First-principles data

crystal	case	functional	remark	energy of the initial state relative to the neutral site alone and H2O in the gas [eV]	energy of the transition state relative to the neutral site alone and H2O in the gas [eV]	energy of the final state relative to the neutral site alone and H2O in the gas [eV]
ordinary Si–O bond near the interface between the SiO2 film and Si0.5Ge0.5(001) strained to match Si	0.6 Å into the Si0.5Ge0.5 from interface 1, total charge 0, reaction: Si-O + H2O → Si-OH + H-O	r²SCAN+rVV10	one path at one site in one model; not checked against measurements	-0.28	1.34	0.79